DFT results

harmonic transition-state theory on RPBE//rev-vdW-DF2 predicts that the reaction Ru(C2H5)Cp(CO)2* → Ru(CH3CH)Cp(CO)2* + H* on Ru(0001) precovered with 3.1 C2H5 per nm² (periodic surface cell of 1.59 square nanometres) (remark: the barrier may be too high, as the path starts above the reactants' lowest state; may be too fast, as any rise to the separated fragments isn't counted; the reactant is unbound in this method, so this means little) has a 200 °C forward rate constant, log10(k/s⁻¹) of 5.7, a 300 °C forward rate constant, log10(k/s⁻¹) of 7.0 and a 400 °C forward rate constant, log10(k/s⁻¹) of 8.0.

harmonic transition-state theory on r2SCAN+rVV10//rev-vdW-DF2 predicts that Ir(CH2CHCH2)* + O* → Ir(CH2CCH2)* + OH* on Ir(111) (remark: the same calculation in rev-vdW-DF2 missed its lab check on barriers) has a lg(k_f/s⁻¹) at 200 °C, site-normalised, unit coverages of -5.6, a lg(k_f/s⁻¹) at 300 °C, site-normalised, unit coverages of -2.5, a lg(k_f/s⁻¹) at 400 °C, site-normalised, unit coverages of -0.3 and a log10 of the backward rate constant in site⁻¹ s⁻¹ at 300 °C and unit coverages of 3.2.

harmonic transition-state theory on rev-vdW-DF2 predicts that the dissociation of adsorbed cyclo[CH(SiH)CHCHCHCH] into adsorbed Cp and SiH on the Si-terminated C49-TiSi2(021) surface (lattice parameters a < c < b) (remark: this method missed its lab check on barriers) has a 200 °C forward rate constant, log10(k/s⁻¹) of 8.1, a 300 °C forward rate constant, log10(k/s⁻¹) of 9.2, a 400 °C forward rate constant, log10(k/s⁻¹) of 10.0 and a log10 of the backward rate constant in site⁻¹ s⁻¹ at 300 °C and unit coverages of 8.1.

harmonic transition-state theory on optB88-vdW//rev-vdW-DF2 predicts that the loss of one F atom from adsorbed BHF to the Mo(110) surface, leaving BH* and F* (remark: the same calculation in rev-vdW-DF2 missed its lab check on barriers) has a 200 °C forward rate constant, log10(k/s⁻¹) of 1.3, a 300 °C forward rate constant, log10(k/s⁻¹) of 3.3, a 400 °C forward rate constant, log10(k/s⁻¹) of 4.7 and a log10 of the backward rate constant in site⁻¹ s⁻¹ at 300 °C and unit coverages of 4.3.

harmonic transition-state theory on rev-vdW-DF2 gives the reaction SiH4* + Cl* → SiH3* + HCl* on Rh(111) precovered with 4.0 Cl per nm² (1.01 nm² cell) (remark: this method missed its lab check on clean surfaces' barriers; an adsorbed state may be short-lived; it may split as it lands; the saddle has no imaginary mode on a rigid slab; a lower path, on which other bonds change too, may exist; DFT didn't follow the whole path) a lg(k_f/s⁻¹) at 200 °C, site-normalised, unit coverages of 9.9, a lg(k_f/s⁻¹) at 300 °C, site-normalised, unit coverages of 10.3 and a lg(k_f/s⁻¹) at 400 °C, site-normalised, unit coverages of 10.6.

harmonic transition-state theory on optB88-vdW//rev-vdW-DF2 gives CH2C(O)CHO* + O* → CH2C(O)CO* + OH* on Cu(111) (remark: the same calculation in rev-vdW-DF2 missed its lab check on barriers) a lg(k_f/s⁻¹) at 200 °C, site-normalised, unit coverages of 1.7, a lg(k_f/s⁻¹) at 300 °C, site-normalised, unit coverages of 3.8, a lg(k_f/s⁻¹) at 400 °C, site-normalised, unit coverages of 5.3 and a log10 of the backward rate constant in site⁻¹ s⁻¹ at 300 °C and unit coverages of 3.3.

harmonic transition-state theory on RPBE//rev-vdW-DF2 gives the reaction Sc(cyclo[C(CH2)CHCHCHCH])(MeCp)* → Sc(MeCp)* + cyclo[C(CH2)CHCHCHCH]* on Al/Sc-terminated Al3Sc(111) (remark: DFT didn't follow the whole path) a 200 °C forward rate constant, log10(k/s⁻¹) of 5.6, a 300 °C forward rate constant, log10(k/s⁻¹) of 6.8, a 400 °C forward rate constant, log10(k/s⁻¹) of 7.7 and a log10 of the backward rate constant in site⁻¹ s⁻¹ at 300 °C and unit coverages of 5.2.

harmonic transition-state theory on rev-vdW-DF2 predicts that the reaction Al(N(CH3)2)(acac)* → Al(N(CH3)2)* + acac* on Al/Co-terminated CoAl(110) (acac: acetylacetonate) (remark: this method missed its lab check on barriers; DFT didn't follow the whole path) has a 200 °C forward rate constant, log10(k/s⁻¹) of 2.9, a 300 °C forward rate constant, log10(k/s⁻¹) of 4.6, a 400 °C forward rate constant, log10(k/s⁻¹) of 5.8 and a log10 of the backward rate constant in site⁻¹ s⁻¹ at 300 °C and unit coverages of 9.9.

harmonic transition-state theory on optB88-vdW//rev-vdW-DF2 gives the reaction Hf(N(CH3)2)(NH2)* → Hf(N(CH3)2)* + NH2* on Hf/N-terminated HfN(100) (remark: the same calculation in rev-vdW-DF2 missed its lab check on barriers; the program warned about an electronic state) a 200 °C forward rate constant, log10(k/s⁻¹) of -1.7, a 300 °C forward rate constant, log10(k/s⁻¹) of 0.8, a 400 °C forward rate constant, log10(k/s⁻¹) of 2.6 and a log10 of the backward rate constant in site⁻¹ s⁻¹ at 300 °C and unit coverages of 12.9.

harmonic transition-state theory on rev-vdW-DF2 gives the formation of Al(N(CH3)2)2F* and TiF3* from Al(N(CH3)2)2* and TiF4* on the Al termination of Al3Ti(110) (remark: this method missed its lab check on barriers) a lg(k_f/s⁻¹) at 200 °C, site-normalised, unit coverages of 7.0, a lg(k_f/s⁻¹) at 300 °C, site-normalised, unit coverages of 8.0, a lg(k_f/s⁻¹) at 400 °C, site-normalised, unit coverages of 8.7 and a log10 of the backward rate constant in site⁻¹ s⁻¹ at 300 °C and unit coverages of 11.5.

harmonic transition-state theory on optB88-vdW//rev-vdW-DF2 predicts that the reaction AlH2(N(CH3)3)* → AlH2* + N(CH3)3* on Al-terminated θ-CuAl2(001) (remark: the same calculation in rev-vdW-DF2 missed its lab check on barriers) has a 200 °C forward rate constant, log10(k/s⁻¹) of 5.8, a 300 °C forward rate constant, log10(k/s⁻¹) of 7.2, a 400 °C forward rate constant, log10(k/s⁻¹) of 8.1 and a log10 of the backward rate constant in site⁻¹ s⁻¹ at 300 °C and unit coverages of 7.6.

harmonic transition-state theory on optB88-vdW//rev-vdW-DF2 gives loss of iodine to the surface, cyclo[C(CH2CH3)(SiI3)CHCHCHCH]* → cyclo[C(CH2CH3)(SiI2)CHCHCHCH]* + I*, on Ni-terminated δ-Ni2Si(100) (axes b < a < c) (remark: the same calculation in rev-vdW-DF2 missed its lab check on barriers) a 200 °C forward rate constant, log10(k/s⁻¹) of 8.6, a 300 °C forward rate constant, log10(k/s⁻¹) of 9.2, a 400 °C forward rate constant, log10(k/s⁻¹) of 9.7, a log10 of the backward rate constant in site⁻¹ s⁻¹ at 300 °C and unit coverages of -12.7 and a log10 of the fraction of gas-phase collisions with the surface that lead to reaction at 300 °C of 0.0.

harmonic transition-state theory on rev-vdW-DF2 predicts that dissociation of adsorbed MoF5 into MoF4* and F* on Si-terminated Mo5Si3(110) (remark: this method missed its lab check on barriers; it probably has a faster way to split) has a 200 °C forward rate constant, log10(k/s⁻¹) of 12.3, a 300 °C forward rate constant, log10(k/s⁻¹) of 12.4, a 400 °C forward rate constant, log10(k/s⁻¹) of 12.4, a log10 of the backward rate constant in site⁻¹ s⁻¹ at 300 °C and unit coverages of 10.2 and a log10 of the fraction of gas-phase collisions with the surface that lead to reaction at 300 °C of 0.0.

harmonic transition-state theory on r2SCAN+rVV10//rev-vdW-DF2 predicts that breakdown of CHNC already adsorbed on nickel (111) into CH* and CN* (remark: the same calculation in rev-vdW-DF2 missed its lab check on barriers) has a 200 °C forward rate constant, log10(k/s⁻¹) of 9.3, a 300 °C forward rate constant, log10(k/s⁻¹) of 10.1, a 400 °C forward rate constant, log10(k/s⁻¹) of 10.6 and a log10 of the backward rate constant in site⁻¹ s⁻¹ at 300 °C and unit coverages of 1.8.

harmonic transition-state theory on r2SCAN+rVV10//rev-vdW-DF2 predicts that the reaction Ta(CH3)3Cl2* + AlH(CH3)2* → Ta(CH3)3Cl* + AlH(CH3)2Cl* on the Al-terminated Al3Ta(110) surface (remark: the same calculation in rev-vdW-DF2 missed its lab check on barriers; an adsorbed state has a lower form, perhaps behind a barrier; DFT didn't follow the whole path) has a lg(k_f/s⁻¹) at 200 °C, site-normalised, unit coverages of 3.5, a lg(k_f/s⁻¹) at 300 °C, site-normalised, unit coverages of 5.1 and a lg(k_f/s⁻¹) at 400 °C, site-normalised, unit coverages of 6.2.

harmonic transition-state theory on optB88-vdW//rev-vdW-DF2 predicts that SiBrCl2* dissociation to SiBrCl* + Cl* over Si-terminated TiSi(210) (lattice constants b < c < a) (remark: the same calculation in rev-vdW-DF2 missed its lab check on barriers) has a 200 °C forward rate constant, log10(k/s⁻¹) of 11.6, a 300 °C forward rate constant, log10(k/s⁻¹) of 11.8, a 400 °C forward rate constant, log10(k/s⁻¹) of 11.9 and a log10 of the backward rate constant in site⁻¹ s⁻¹ at 300 °C and unit coverages of 9.9.

harmonic transition-state theory on RPBE//rev-vdW-DF2 gives MoI2* + H* → MoI* + HI* on the Si-terminated (10-11) surface of hexagonal MoSi2 (remark: the saddle is only one stage's, and another may be higher; DFT didn't follow the whole path) a lg(k_f/s⁻¹) at 200 °C, site-normalised, unit coverages of -2.2, a lg(k_f/s⁻¹) at 300 °C, site-normalised, unit coverages of 0.4, a lg(k_f/s⁻¹) at 400 °C, site-normalised, unit coverages of 2.3 and a log10 of the backward rate constant in site⁻¹ s⁻¹ at 300 °C and unit coverages of 9.9.

harmonic transition-state theory on rev-vdW-DF2 predicts that the reaction AlH(CH3)2F* + RuF4* → Ru(CH3)F4* + AlH(CH3)F* on the Al-terminated RuAl(100) surface (remark: this method missed its lab check on barriers; the barrier may be too low, as DFT didn't follow the whole path) has a lg(k_f/s⁻¹) at 200 °C, site-normalised, unit coverages of -2.8, a lg(k_f/s⁻¹) at 300 °C, site-normalised, unit coverages of -0.1, a lg(k_f/s⁻¹) at 400 °C, site-normalised, unit coverages of 1.8 and a log10 of the backward rate constant in site⁻¹ s⁻¹ at 300 °C and unit coverages of 2.0.

harmonic transition-state theory on rev-vdW-DF2 predicts that the reaction Ni(iPr-amd)2* + H* → Ni(iPr-amd)* + HiPr-amd* on Ni/Si-terminated NiSi(111) (HiPr-amd: N,N'-diisopropylacetamidine, iPr-amd: N,N'-diisopropylacetamidinate) (remark: this method missed its lab check on barriers; the path may rise further; the barrier may be far too high, as the path may not begin at the reactant's lowest pose; only an estimate, as no saddle converged) has a lg(k_f/s⁻¹) at 200 °C, site-normalised, unit coverages of -7.9, a lg(k_f/s⁻¹) at 300 °C, site-normalised, unit coverages of -4.4, a lg(k_f/s⁻¹) at 400 °C, site-normalised, unit coverages of -2.0 and a log10 of the backward rate constant in site⁻¹ s⁻¹ at 300 °C and unit coverages of -23.3.

harmonic transition-state theory on RPBE//rev-vdW-DF2 gives the elementary step Co(PF3)3* + * → Co(PF3)2* + PF3* on Si-terminated CoSi2(111) (remark: no saddle, as the path falls straight to the products) a 200 °C forward rate constant, log10(k/s⁻¹) of 7.1, a 300 °C forward rate constant, log10(k/s⁻¹) of 8.0, a 400 °C forward rate constant, log10(k/s⁻¹) of 8.7 and a log10 of the backward rate constant in site⁻¹ s⁻¹ at 300 °C and unit coverages of -1.1.

harmonic transition-state theory on r2SCAN+rVV10//rev-vdW-DF2 gives IrH(PF3) dissociation into IrH and PF3 on the Si-terminated (011) surface of IrSi (lattice axes b < a < c) (remark: the same calculation in rev-vdW-DF2 missed its lab check on barriers; a much lower path may exist; only an estimate, as no saddle converged) a 200 °C forward rate constant, log10(k/s⁻¹) of -9.2, a 300 °C forward rate constant, log10(k/s⁻¹) of -5.4, a 400 °C forward rate constant, log10(k/s⁻¹) of -2.7 and a log10 of the backward rate constant in site⁻¹ s⁻¹ at 300 °C and unit coverages of 4.2.

harmonic transition-state theory on rev-vdW-DF2 gives SiH2OC(CH3)(CHC(CH3)(O))(a) fragmentation to SiHOC(CH3)(CHC(CH3)(O))(a) + H(a) on (110)-oriented CsCl-type RuSi with Ru and Si in the terminating layer (remark: this method missed its lab check on barriers) a 200 °C forward rate constant, log10(k/s⁻¹) of 9.3, a 300 °C forward rate constant, log10(k/s⁻¹) of 10.0, a 400 °C forward rate constant, log10(k/s⁻¹) of 10.6 and a log10 of the backward rate constant in site⁻¹ s⁻¹ at 300 °C and unit coverages of 10.7.

harmonic transition-state theory on RPBE//rev-vdW-DF2 gives the reaction Ni(CH2CHCH2)(Cp)* → Ni(CH2CHCH2)* + (Cp)* on Al/Ni-terminated NiAl(110) (remark: the saddle is mainly another motion than the bond's breaking; the reactant is unbound in this method, so this means little) a 200 °C forward rate constant, log10(k/s⁻¹) of -5.2, a 300 °C forward rate constant, log10(k/s⁻¹) of -2.1 and a 400 °C forward rate constant, log10(k/s⁻¹) of 0.0.

harmonic transition-state theory on rev-vdW-DF2 gives the step in which adsorbed Al(C2H5)3F and adsorbed IrF5 react to give adsorbed Al(C2H5)2F and adsorbed Ir(C2H5)F5 on Al/Ir-terminated IrAl(110) (remark: this method missed its lab check on barriers; a bond is so stretched that an adsorbate may be little more than its pieces; a lower path, on which other bonds change too, may exist; a lower minimum lies just before the saddle; only an estimate, as no saddle converged; further bonds break past the saddle) a lg(k_f/s⁻¹) at 200 °C, site-normalised, unit coverages of -8.8, a lg(k_f/s⁻¹) at 300 °C, site-normalised, unit coverages of -4.7 and a lg(k_f/s⁻¹) at 400 °C, site-normalised, unit coverages of -1.9.